We ran r2SCAN on Al_Mo in monoclinic molybdenum diarsenide (MoAs2) [C2/m, no. 12] (sublattice concentration 1/12) and found that its substitution energy E_sub is 1.4 eV.

We ran PBEsol on Se_P (site 3 of 3) in monoclinic In2NP [Cm, no. 8] (sublattice concentration 1/9) and found that its substitution energy E_sub is -0.5 eV.

We ran PET-OMat-S (machine-learned potential) on Pb substituting for Sn (site 2 of 2) in SnF3 [Fm-3m] (1 in 8) and found that its substitution energy E_sub is -0.4 eV.

When S_Te (next to 3 Pb and 3 Sn) in triclinic MgPb3Sn2Te6 [P-1, no. 2] (sublattice concentration 1/18) is calculated with r2SCAN+SOC (remark: doubtful: it includes the strain energy of another functional's geometry), the substitution energy E_sub is -0.2 eV.

When Sn_As in hexagonal cesium arsenide (Cs3As) [P6_3cm, no. 185] (sublattice concentration 1/6) is calculated with PBEsol, the substitution energy E_sub is 1.2 eV.

When Ir_Pt in tetragonal MgLaPt [P4/nmm, no. 129] (sublattice concentration 1/8) is calculated with PBEsol, the substitution energy E_sub is 0.7 eV.

We ran HSE06 on Zn substituting for Hg (site 1 of 3) in Cd5Hg3Se4Te4 [Pm] (1 in 6) (remark: doubtful: it includes the strain energy of another functional's geometry) and found that its substitution energy E_sub is -0.8 eV.

We ran HSE06 on Cd_In in tetragonal AgZn2InTe4 [I-42m, no. 121] (sublattice concentration 1/4) and found that its substitution energy E_sub is 0.8 eV.

We ran PBEsol on Se_Br (next to 2 Ca) in monoclinic Rb2CaBr4 [C2/m, no. 12] (sublattice concentration 1/20) and found that its substitution energy E_sub is 2.7 eV.

When Zn_Ga in rhombohedral Co3GaAl3 [R-3m, no. 166] (sublattice concentration 1/4) is calculated with PBEsol, the substitution energy E_sub is 0.5 eV.

When Se_N in trigonal Hf6N2O [P-31m, no. 162] (sublattice concentration 1/6) is calculated with HSE06, the substitution energy E_sub is 2.8 eV.

We ran AM05 on Bi_Sb in hexagonal Sr3BSbO3 [P6_3/mmc, no. 194] (sublattice concentration 1/6) (remark: doubtful: it includes the strain energy of another functional's geometry) and found that its substitution energy E_sub is 0.3 eV.

We ran rev-vdW-DF2 on Ca_Sr (12-fold site) in trigonal Sr9In3O2 [P-3m1, no. 164] (sublattice concentration 1/18) (remark: doubtful: it includes the strain energy of another functional's geometry) and found that its substitution energy E_sub is -0.1 eV.

When Ta_Nb in tetragonal Nb2Pd9Bi [P4/mmm, no. 123] (sublattice concentration 1/4) is calculated with PET-OMAD-S (machine-learned potential), the substitution energy E_sub is -0.3 eV.

We ran PET-OMat-S (machine-learned potential) on Zr_Ti in trigonal Nb3TiC2Ge2 [P3m1, no. 156] (sublattice concentration 1/4) and found that its substitution energy E_sub is 0.0 eV.

When Pt_Ir (10-fold site) in hexagonal ZrIrSn [P-62c, no. 190] (sublattice concentration 1/12) is calculated with SCAN+rVV10 (remark: doubtful: it includes the strain energy of another functional's geometry), the substitution energy E_sub is -0.7 eV.